Calculated properties

Formula, Symmetry, System, Functional, Remark, e²qQ/h for ⁶⁹Ga [MHz]
wurtzite GaN, P63mc, "F on N's site next to Mn on Ga's site, charge +1, spin 5/2, about Cs symmetry, nucleus: Ga with 4 N at 1.92 to 1.96 Å, 3.08 Å from the atom with the most spin, mean of 2 alike", DD-PBE0 on HSE06 geometries, "the sign means little, as η is near 1", -5.67
monoclinic gallia, -, "Ge–Zn defect pair (Ge_Ga–Zn_Ga), charge +1, spin 1/2, on the Ga site with 4 O at a mean 1.84 Å and the Ga site with 4 O at a mean 1.84 Å, about C1 symmetry, nucleus: Ga with 6 O at 1.93 to 2.07 Å, 2.03 Å from the atom with the most spin", r²SCAN on HSE06 geometries, "the sign means little, as η is near 1", 10.5